| crystal | symmetry | system | functional | remark | result |
|---|---|---|---|---|---|
| monoclinic ZrO2 | P21/c | Cl on O's site next to F on O's site, charge -1, spin 1/2, on the O site with 3 Zr at a mean 2.09 Å and the O site with 3 Zr at a mean 2.09 Å, about C1 symmetry, nucleus: Zr with 5 O at 2.11 to 2.27 Å, 1 F at 2.35 Å and 1 Cl at 2.41 Å, 4.52 Å from the atom with the most spin | PBEsol on HSE06 geometries | hardly checked against measurements for such a metal; this charge is never the stable one; much of the isotropic part may be the PAW potential's error; the isotropic part is numerically unsure by about 3 MHz; the orbital term is left out, and may be large; the isotropic part lacks core polarization | isotropic ⁹¹Zr HFCC -7.71 MHz |
| reaction Ru(cod)(CO)3* → Ru(cod)(CO)2* + CO* on Ru(0001) precovered with 1.3 cod per nm² | - | 1.59 nm² cell, cod: 1,5-cyclooctadiene | rev-vdW-DF2 | this method missed its lab check on clean surfaces' barriers; an adsorbed state may be short-lived; no saddle, as the path falls straight to the products; the top lies below the separated reactants or products | activation energy along the proposed path, from the adsorbed reactant -0.05 eV |